Calculated properties

HSE predicts that vanadium (V, which isn't a vacancy) on Al's site in wurtzite AlN (P63mc) (charge +1, spin 1/2, about Cs symmetry, nucleus: Al with 4 N at 1.87 to 1.92 Å, 3.15 Å from the atom with the most spin, mean of 2 alike) (remark: sensitive to the k-mesh) has a quadrupole coupling constant C_Q(²⁷Al) of 3.68 MHz, a quadrupole asymmetry parameter of 0.72, a site spin magnetisation (Voronoi-cell integration) of 0.004 electrons, a net s-electron spin within the atom's projector augmented-wave sphere of 0.001 electrons and a PAW-sphere p spin population of the atom of 0.002 electrons.
HISS predicts that the Ga_As defect near the Al2O3/In0.5Ga0.5As(001) interface with cation termination (0.7 Å into the In0.5Ga0.5As from interface 2, the lower cation-terminated (001) face of In0.5Ga0.5As against Al2O3, at a site bonded to 2 Ga + 2 In, Fermi level at the VBM of In0.5Ga0.5As, against α-Ga and grey As) (remark: one site in one model; includes a wider rearrangement of the stack; not converged with the cell's size; a hybrid's energy for a metal is a doubtful reference; not checked against measurements) has a formation energy (q = 0) of 1.49 eV.